DFT results

With r2SCAN+rVV10, we obtain for a free-standing (100) film of 6 cation layers cut from polar orthorhombic (Pca21) ZrO2 (polar axis c, with 1 H2O taken up on each face per 26 Å² cell) (remark: this method missed its lab check) a γ$_{surf}$ (mean of both faces, relative to the crystal and free H2O at 0 K) of 0.52 J/m² and an integral adsorption energy per H$_{2}$O, starting from the uncovered film (negative for exothermic uptake) of -1.999 eV.
With r2SCAN+rVV10, we obtain for a free-standing (110) film of 8 cation layers cut from monoclinic (P21/c) HfO2 (with 5 H2O taken up on each face per 38 Å² cell) (remark: this method missed its lab check) a γ$_{surf}$ (mean of both faces, relative to the crystal and free H2O at 0 K) of -0.91 J/m² and an integral adsorption energy per H$_{2}$O, starting from the uncovered film (negative for exothermic uptake) of -1.329 eV.
Calculations on a freestanding (100)-oriented Hf$_{0.5}$Zr$_{0.5}$O$_{2}$ thin film 6 cation layers thick, cut from the ferroelectric orthorhombic Pca2_1 phase (c-axis polarization, plane-by-plane Hf/Zr alternation, top and bottom each with 1 × (2 F in place of one O) per 26 Å² cell) with one-shot HSE06 on r2SCAN+rVV10 orbitals and geometries (remark: not checked against measurements) yield a γ$_{surf}$ (mean of both faces, relative to the crystal and free HF and H2O at 0 K) of -0.07 J/m², a relative energy (references: monoclinic P21/c bulk, free HF and free H$_{2}$O, 0 K) of 47.6 meV per cation, a ΔE$_{bulk}$ of the parent phase relative to the m-phase (P21/c) of 66.1 meV per cation, a substitution energy per O replaced with 2 F, relative to the clean slab, with HF as reactant and H$_{2}$O as by-product (negative if exothermic) of -2.422 eV and a Δ(E$_{vac}$ − E$_{VBM}$) relative to the bare film (bulk VBM, mean of the two faces) of 0.33 eV.